[r²SCAN] amorphous 1:1:2 indium-gallium-zinc oxide, O atom (bonded to 2 In and 2 Zn; 2.46 Å from the defect) at an O vacancy with one H 2.1 Å away (charge -1; as H on metal; the missing O was bonded to 1 Ga and 3 Zn; the metals nearest to the vacant site are Ga at 1.5 Å, Zn at 1.7 Å, Zn at 1.8 Å, Zn at 2.0 Å and Zn at 3.3 Å) (remark: not checked against measurements; a learned potential made the glass; it may ionize in a larger cell; metals trap two of the electrons, and in HSE06 such forms are almost never as stable as charge +1; without the cell's charged background, about 0.2 eV higher per unit of positive charge; with the core hole its sign may differ): initial-state contribution to the O 1s binding energy shift from the average over O atoms in the defect-free film = -0.10 eV, defect-induced initial-state shift in the O 1s binding energy of the same atom = -0.18 eV
[r²SCAN] amorphous In2O3, O atom (bonded to 4 In; to 3 In without the defect; 3.02 Å from the defect) at interstitial H (charge -1; as a hydroxyl; nearest metals In at 2.6 Å, In at 2.7 Å, In at 2.8 Å, In at 2.8 Å and In at 2.9 Å) (remark: not checked against measurements; a learned potential made the glass; metals trap two of the electrons, and in HSE06 such forms are almost never as stable as charge +1; includes a lasting rearrangement of the glass; without the cell's charged background, about 0.2 eV higher per unit of positive charge; with the core hole its sign may differ): initial-state contribution to the O 1s binding energy shift from the average over O atoms in the defect-free film = 0.13 eV, defect-induced initial-state shift in the O 1s binding energy of the same atom = -0.29 eV